Calculated properties

We ran r2SCAN+rVV10 on the etch step (*O)Si(OH)3 + H2O(g) → *OH + Si(OH)4(g) (H2O breaking the last Si-O back bond; once the site has reacted with 2 H2O) on α-quartz SiO2(10-10) at 7.6 vicinal silanol groups/nm² (1.31 nm² cell) (remark: this method missed its lab check on barriers) and found that its energy barrier from the adsorbed reactants to the transition state is 1.44 eV, its ΔETS vs. isolated reactants is 0.63 eV, its Ea,rev (from adsorbed products) is 0.91 eV and its overall reaction barrier, taken as the greatest climb from any state to a later one on the energy profile including desorption is 1.60 eV.

We ran r²SCAN on O on Se's site next to interstitial H in 2H-WSe2 (space group P63/mmc) (2H polytype, at the measured lattice, charge +1, C3v symmetry, atom: the defect's O, with 1 H and 3 W as neighbours) and found that its largest principal self-force constant with all other atoms frozen is 57.9 eV/Å², its on-site IFC (intermediate axis, other atoms fixed) is 12.4 eV/Å² and its self-force constant along the softest principal axis with the rest of the lattice frozen is 12.2 eV/Å².

We ran HSE06-D3(BJ)//r2SCAN+rVV10 on the ligand transfer F* + Si(CH3)4 → CH3* + SiF(CH3)3, which hands CH3 to a top Ga atom (originally bonded to 5 F) on amorphous GaF3 (1.39 nm² cell) (remark: r2SCAN+rVV10 missed its lab check on barriers; one site of one small amorphous model; the product has a lower form) and found that its effective barrier including desorption, defined as the largest rise from any state to a later state is 1.25 eV.

We ran RPBE on diffusion of the pair of substitutional Cl and a vacancy on Ni sites along the Σ5 (310)[001] symmetric tilt grain boundary in CsCl-type NiAl (remark: not checked against measurements; a lower path may exist) and found that its migration energy along [001] is 1.57 eV, its migration energy along [1-30] is 3.14 eV, its migration barrier along the easiest direction, referenced to bulk is -1.01 eV and its migration barrier in the easiest direction minus the bulk's, plus the segregation energy is -2.96 eV.

We ran HSE06 ΔSCF on a Zn atom (bonded to 4 O at 1.92 to 2.20 Å; 2.9 Å from the defect's centre; 1.8 Å into the amorphous In3GaZn2O8 from the interface) at an In vacancy with added H (charge 0; 1.7 Å into the amorphous In3GaZn2O8 from the interface) in a stack of amorphous Al2O3 film on amorphous In3GaZn2O8 (remark: atoms' shifts narrowly missed their lab check; one small model of the interface) and found that its Zn 2p core-level shift with respect to the mean binding energy in the interior of a-In3GaZn2O8 without the defect is 0.18 eV.

We ran HSE on interstitial H in amorphous In-Zn oxide (In:Zn = 5:1) (remark: a learned potential made the glass; the activation energy is too high, to judge by measurements; some of HISS's saddles weren't converged) and found that its standard deviation among samples of the long-range migration barrier measured from the deepest site, charge +1 is 0.10 eV.

When C_O in monoclinic ZrO2 (space group No. 14) (on the O site with 3 Zr neighbours at a mean 2.09 Å, net spin 2 μB at charge +2 and 1 μB at charge +1, in a metastable form at charge +1) is calculated with HSE (remark: one charge is never the lowest (negative U); the spin is unsure), the ΔQ (+2/+1) is 2.07 amu^½ Å and the max. atomic displacement, +2/+1 is 0.12 angstrom.

We ran HSE06 (relaxed in HSE06) + transition-state theory with r2SCAN prefactors on hydrogen interstitial (H_i) in a-In-Al-Zn-O with In:Al:Zn = 3:1:2 (154-atom sample no. 6) (remark: a learned potential made the glass; the activation energy is too high, to judge by measurements on In-Ga-Zn oxides) and found that its base-10 logarithm of the defect diffusivity in cm²/s at 100 °C in the +1 charge state is -15.5, its base-10 logarithm of the defect diffusivity in cm²/s at 200 °C in the +1 charge state is -12.7, its base-10 logarithm of the defect diffusivity in cm²/s at 300 °C in the +1 charge state is -10.8 and its base-10 logarithm of the defect diffusivity in cm²/s at 400 °C in the +1 charge state is -9.5.

When an O atom (neighbours Ga at 1.84 Å (which has 4 O), Ga at 1.84 Å (3 O), Zn at 1.89 Å (4 O); 2.61 Å from the defect) at an O vacancy holding one H (charge -1; as H on metal; the missing O was bonded to 3 Ga; nearest metals Ga at 1.8 Å, Ga at 1.8 Å, Ga at 1.9 Å, Zn at 3.6 Å and Ga at 3.6 Å) in amorphous Ga-Zn-O with Ga:Zn = 5:1 is calculated with LAK ΔSCF on r2SCAN geometries (remark: not checked against measurements; a learned potential made the glass; metals trap two of the electrons; without the cell's charged background, about 0.2 eV higher per unit of positive charge), the O 1s binding energy relative to the average for oxygen in the defect-free film is -0.32 eV.

We ran r²SCAN on a Ga atom (bonded to 4 O; 2.63 Å from the defect) at interstitial H (charge -1; as H on metal; nearest metals Ga at 1.5 Å, Ga at 2.2 Å, Ga at 2.6 Å, Ga at 3.2 Å and Ga at 3.3 Å) in amorphous In-Ga-O with In:Ga = 1:5 (remark: such values missed their lab check; a learned potential made the glass; usually not the lowest form at this charge) and found that its C_Q(⁷¹Ga) is 27.8 MHz and its ηQ is 0.84.

We ran HISS + transition-state theory with a kT/h prefactor on regular homopolar Ge-Ge bond near the GeO2/Ge(001) interface (1.1 Å into the Ge from interface 1, total charge 0, reaction: Ge-Ge + HCl → Ge-Cl + H-Ge) (remark: one path at one site in one model; may include a change elsewhere in the stack; not checked against measurements) and found that its decadic logarithm of the forward rate constant in 1/s, corrected for zero-point energy, at 125 °C is -13.8, its decadic logarithm of the forward rate constant in 1/s, corrected for zero-point energy, at 400 °C is -2.7, its log10 of the backward rate constant in s⁻¹, including ZPE correction, at 125 °C is 4.3 and its log10 of the backward rate constant in s⁻¹, including ZPE correction, at 400 °C is 8.1.

When vanadium (V, which isn't a vacancy) on Si's site in 3C-SiC (space group F-43m) (3C polytype, charge 0, spin 1/2, about D2d symmetry, nucleus: Si with 4 C at 1.87 to 1.89 Å, 3.1 Å from the atom with the most spin, mean of 8 alike) is calculated with r2SCAN on HSE06 geometries, the atomic spin population (Voronoi partitioning) is 0.009 electrons.

We ran r2SCAN on r2SCAN+rVV10 geometries on the reaction Si-O + CH3OH → Si-OCH3 + H-O of one molecule with one Si-O bond in a-HfSiO4 (at the bond with the lowest transition state found) (remark: barely checked against measurements; a learned potential made the glass; probably about 0.2 eV too low, to judge by coupled cluster on molecules; the search is unsure in glasses with a metal; the molecule may have easier ways to react; the attacked bond doesn't fully break; includes the molecule's move from another atom, where it may react more easily) and found that its activation energy Ea from the lowest-energy pre-reaction state at the bond is 1.42 eV.

When the etch step (*As)2(*AsF)GaF → the surface without it + GaF(g) (GaF leaving; once the site has reacted with 1 F2) on clean GaAs(110) surface (1.35 nm² cell) is calculated with r2SCAN+rVV10 (remark: not checked against measurements; a spin crossing wasn't calculated; a structure isn't fully relaxed; it's only for a move to another site; the saddle may be that of another motion), the ΔE‡ is 2.51 eV and the Ea,rev (from adsorbed products) is 0.96 eV.

When BeSe (space group No. 216) (in shear on (111) along [1-10], other stresses relaxed) is calculated with r²SCAN (remark: not checked against measurements), the γ_eng at τ_peak is 36.8 %.

When the (Si_B–Vac_B) defect complex in BN (space group No. 216) (charge 0, spin 1, about Cs symmetry, nucleus: B with 4 N at 1.50 to 1.58 Å, 3.09 Å from the atom with the most spin, mean of 2 alike) is calculated with DD-PBE0 on HSE06 geometries, the isotropic hyperfine parameter a for ¹¹B is -7.27 MHz, the ¹¹B anisotropic hyperfine constant b (A∥ = a + 2b) is 0.99 MHz, the ¹¹B quadrupolar coupling constant CQ is -0.58 MHz and the atomic spin population (Voronoi partitioning) is -0.007 electrons.

When Sb on In's site in zinc-blende InP (space group F-43m) (net spin 0 μB at charge +2 and 1 μB at charge +1) is calculated with HISS + one-dimensional multiphonon theory with HSE06 coupling (remark: from an extrapolated curve; such values missed their lab check badly, and real capture can be far faster), the electron-capture cross section of the +2 charge state at 300 K, direct multiphonon process is 7.1e-14 cm².

When C on Al's site next to Zn on Al's site in alpha-Al2O3 (space group R-3c) (charge -1, spin 1/2, about C1 symmetry, nucleus: Al with 6 O at 1.76 to 2.22 Å, 3.21 Å from the atom with the most spin) is calculated with DD-PBE0 on HSE06 geometries (remark: the isotropic part lacks core polarization), the ²⁷Al isotropic hyperfine coupling constant is 11.4 MHz and the axial part b of the aluminum-27 hyperfine interaction (A∥ = A_iso + 2b) is 1.26 MHz.

When gaseous GaCl2(dmae) (name: dichloro(2-dimethylaminoethoxo)gallium) is calculated with binary-encounter-Bethe (BEB) theory on G0W0 levels//ωB97X-D3(BJ) (remark: not checked against measurements), the total ionisation cross section σ_ion for 100 eV electrons is 23.5 Å², the total ionisation cross section σ_ion for 200 eV electrons is 19.1 Å², the total ionisation cross section σ_ion for 500 eV electrons is 11.5 Å² and the total ionisation cross section σ_ion for 1000 eV electrons is 7.12 Å².

We ran HSE06-D3(BJ)//r2SCAN+rVV10 on the etch step (*N)2(*NH)Si(OH) + H2O(g) → (*N)(*NH)Si(OH)2 + *NH (H2O breaking the Si-N back bond (to *N), with a neighbouring group of the surface as the proton's relay) on amorphous Si3N4 with 4.3 NH2 and 4.3 NH per nm² (at the Si that starts bonded to O at 1.64, N at 1.71, N at 1.79 and N at 1.86 Å, whose 1.86 Å bond breaks, 1.16 nm² cell) (remark: one patch of a glass that a learned potential made; one site of one small amorphous model; the surface is metastable, as it has a lower form) and found that its calculated pre-reaction bandgap of the thin slab with surface states is 4.48 eV, its E_HOMO − E_vac of the slab before reaction is -5.35 eV and its vacuum-aligned LUMO level of the starting slab is -0.87 eV.

We ran G0W0@ωB97X-D3(BJ)//ωB97X-D3(BJ) on gaseous MoMe(CO)3 (name: tricarbonyl(methyl)molybdenum) (remark: not checked against measurements) and found that its vertical ionization energy from occupied level 13 (counted from the HOMO, degenerate levels as one) is 21.8 eV and its vertical ionization energy from occupied level 14 (counted from the HOMO, degenerate levels as one) is 34.3 eV.

We ran harmonic transition-state theory on rev-vdW-DF2 on the reaction Ni(Cp)* + H* → Ni* + CpH* on Ni(111) (remark: this method missed its lab check on barriers; the saddle is only one stage's, and another may be higher; DFT didn't follow the whole path) and found that its log10 of the forward rate constant in s⁻¹ at 200 °C, per site at unit coverages is 0.9, its log10 of the forward rate constant in s⁻¹ at 300 °C, per site at unit coverages is 2.9, its log10 of the forward rate constant in s⁻¹ at 400 °C, per site at unit coverages is 4.3 and its log10 of the site-normalized backward rate constant in s⁻¹ at unit coverages, 300 °C is 10.9.

When the cleavage of the Si–O bond by aqueous HF2⁻ in the SiF3-OSi(OH)F2 cluster model of SiO2 (3 further explicit waters, etchant at 1 mol/L, associative path) is calculated with ωB97M-V/C-PCM//B3LYP-D4 (remark: this method missed its lab check; the change with temperature is unreliable), the log10 of the pseudo-first-order Eyring rate constant per bond in s⁻¹ at 80 °C and 1 mol/L etchant is 8.7.

When gaseous IrMe(CO) (name: carbonyl(methyl)iridium) is calculated with binary-encounter-Bethe (BEB) theory on G0W0 levels//ωB97X-D3(BJ) (remark: not checked against measurements), the total ionisation cross section σ_ion for 50 eV electrons is 13.8 Å², the total ionisation cross section σ_ion for 70 eV electrons is 14.4 Å², the total ionisation cross section σ_ion for 100 eV electrons is 14.0 Å², the total ionisation cross section σ_ion for 200 eV electrons is 11.2 Å², the total ionisation cross section σ_ion for 500 eV electrons is 6.64 Å² and the total ionisation cross section σ_ion for 1000 eV electrons is 4.05 Å².